Computed values

Calculations on Pd9GaSb2 (space group P4/mmm) with DFT (r2SCAN) yield a plasma frequency ω$_p$ of 2.93 eV, a √⟨v_F²⟩ of 3.81 ×10⁵ m/s, a ρλ of 23.6 ×10⁻¹⁶ Ω m², a lowest free-carrier plasma energy of 2.41 eV, a highest plasma frequency ω$_p$ in any direction of 3.16 eV and a figure of merit ρλ along the optimal transport axis of 20.5 ×10⁻¹⁶ Ω m².

With r²SCAN+rVV10 shifted to the HSE06 gap, we obtain for monoclinic PdSnSe$_3$ (space group C2/m, No. 12) a refractive index extrapolated to infinite wavelength of 3.04, an optical dielectric constant of 9.23, a n at 589 nm of 3.80, a Δn(λ → ∞) of 0.454, a Δn(589 nm) of 0.829 and a lowest photon energy with direct absorption coefficient α$_{dir}$ ≥ 1 μm⁻¹ of 1.84 eV.

With DFT (r2SCAN), we obtain for tetragonal NbWRhIr (space group I$\bar{4}$m2, No. 119) (remark: metallic, and in good metals electrons carry most of the heat) a Pugh ratio (K/G) of 2.20, a longitudinal wave speed c$_L$ of 5.51 km s⁻¹, a transverse sound velocity of 2.93 km s⁻¹, an average sound speed v$_{avg}$ of 3.28 km s⁻¹, a Θ$_D$ of 394 K and a theoretical minimum κ$_L$ of 1.0 W/mK.

Calculations on orthorhombic Zn$_3$Sn$_2$O$_7$ (space group Cmc2$_1$, No. 36) with DFT (r2SCAN) yield a principal EFG component V$_{zz}$ at the Sn site of 6.54 ×10²¹ V/m² and a Sn-site field-gradient asymmetry parameter of 0.74.

With DFT (r2SCAN), we obtain for rhombohedral Ti$_3$NbFe$_8$ (space group R3m, No. 160) a principal EFG component V$_{zz}$ at the Nb site of -0.39 ×10²¹ V/m², a Nb-site field-gradient asymmetry parameter of 0.00, a magnitude of the Nb quadrupole coupling constant of 2.98 MHz and a highest Nb NQR frequency of 0.497 MHz.

Calculations on triclinic C$_{18}$H$_{10}$F$_2$N$_2$O (space group P$\bar{1}$, No. 2) with r²SCAN with spin–orbit coupling yield a band gap E$_g$ including spin-orbit coupling (r2SCAN) of 3.10 eV.

With r²SCAN+U, we obtain for orthorhombic ZnNi$_2$TeO$_6$ (space group Pnnm, No. 58) an energy above the convex hull of 58 meV atom⁻¹, a calculated density of 6.18 g/cm³ and a DFT+SOC formation energy of -1.297 eV per atom.

With DFT (r2SCAN), we obtain for cubic ScHfRhCu (space group F$\bar{4}$3m, No. 216) a CIE L* of 69, a CIELAB red-green coordinate a* of -3, a yellowness (b*) of 12 and a colour coordinate C* (CIELAB) of 13.

Calculations on triclinic Cu$_5$Cr$_2$O$_{10}$ (space group P$\bar{1}$, No. 2) with r²SCAN+U yield a shear modulus μ of 30.2 GPa, an E of 79.1 GPa, a Poisson's ratio (μ) of 0.31, a calculated density of 4.76 g/cm³, a bulk modulus B of 59.8 GPa and a universal elastic anisotropy (A$_U$) of 1.7.

Calculations on RaH2Cl4 (space group Fddd) with hybrid DFT (HSE06) yield a calculated energy band gap of 6.85 eV.

With r²SCAN+rVV10, we obtain for the 99Ru nuclear gamma resonance (NGR) spectrum of monoclinic Cs$_3$Ru$_2$As$_3$ (space group P2$_1$/m, No. 11) a Ru isomer shift δ (vs. Ru metal) of -0.38 mm/s, a quadrupolar coupling constant at the Ru nucleus of -0.70 mm/s, a principal EFG component V$_{zz}$ at the Ru site of -8.98 ×10²¹ V/m² and a Ru-site field-gradient asymmetry parameter of 0.50.

Calculations on CeNi4B (space group P6/mmm) with DFT (r2SCAN) yield a first-neighbor distance r(Ni–B) of 2.04 Å, a Ni–Ni nearest-neighbor distance of 2.48 Å, a first-neighbor distance r(Ce–B) of 2.86 Å and a first-neighbor distance r(Ce–Ni) of 2.86 Å.